DFT results

Ba3Ge6O9N4 [No. 143]
functional: r²SCAN
mean net atomic charge of Ba from Bader analysis: 1.66 e
mean net atomic charge of Ge from Bader analysis: 2.30 e
mean net atomic charge of O from Bader analysis: -1.34 e
mean net atomic charge of N from Bader analysis: -1.69 e

AgKTeBr6 [No. 149]
functional: r²SCAN+SOC
valence-band spin splitting Δ_v: 35 meV
conduction band spin-splitting energy: 250 meV

Cs4CuP2 [R-3m]
functional: r²SCAN+rVV10
magnetization: 0.041 T
spin polarisation at the Fermi level: -100 %

MgSr2Te3 [No. 62]
functional: r²SCAN+rVV10
mean net atomic charge of Sr from Bader analysis: 1.50 e
mean net atomic charge of Mg from Bader analysis: 1.60 e
mean net atomic charge of Te from Bader analysis: -1.54 e

CuRh3La6 [No. 11]
functional: r²SCAN
5d orbital population per La atom (occupied states): 2.1
DOS-weighted average of E − E_F over occupied La 5d states: -1.92 eV
4f orbital population per La atom (occupied states): 0.2
DOS-weighted average of E − E_F over occupied La 4f states: -2.14 eV
4d orbital population per Rh atom (occupied states): 8.3
DOS-weighted average of E − E_F over occupied Rh 4d states: -2.75 eV

Zn2YbLa [No. 225]
functional: r²SCAN
mean La Bader volume: 25.0 Å3
mean Yb Bader volume: 19.0 Å3
mean Zn Bader volume: 27.4 Å3

CaSr2Sb2 [No. 164]
functional: r²SCAN+rVV10
formation energy per atom: -1.2 eV/atom

Ce2SiO4Te [No. 57]
functional: r²SCAN+U
valence band effective density of states N_v at room temperature: 1.8e+20 cm^-3
E(VB) − E(VB−1) in the spin channel of the valence-band maximum: 0.00 eV
energy distance to the opposite-spin VBM: 0.03 eV